First-principles data

## KSb2Se4 (P-1), neutral Se on the Sb site (Se_Sb) (5-fold site), 28 atoms per supercell
HSE06 hybrid DFT results
remark: doubtful
calculated largest gap near E_F: 0.664 eV

## WPd7 (I4/mmm)
PET-OMat-S (machine-learned potential) results
Hill shear modulus: 69.14 GPa
Young's modulus (Voigt–Reuss–Hill average): 183.6 GPa
elastic stiffness constant C11: 243.7 GPa
elastic stiffness constant C12: 143.5 GPa
elastic stiffness constant C13: 148.2 GPa
elastic stiffness constant C33: 231.9 GPa

## Y2NiZn (P4/mmm), (1 1 0)-oriented surface, d_slab = 4.8 Å
DFT-LDA results
WF: 3.38 eV

## Sr2Rh3PtGa4 (P-4m2), neutral Pt on the Ga site (Pt_Ga) (site 2 of 3), 30-atom supercell, referenced to the pure elements
r2SCAN meta-GGA results
ΔE_f: 0.78 eV